Calculated properties

Compound; System; Functional; Remark; Result
CH2CHCH2 on the Al/Ir-terminated (110) surface of IrAl at an initial Al(CH3) coverage of 5.9 nm⁻²; 1.02 nm² cell; rev-vdW-DF2; -; "longest carbon-hydrogen bond length in the adsorbate 1.10 angstrom; d_C–C of the adsorbed species 1.39 angstrom"
W(CH3)Br4/W(110); -; rev-vdW-DF2; some starts fell apart, so it may be short-lived; longest carbon-hydrogen bond length in the adsorbate 1.15 angstrom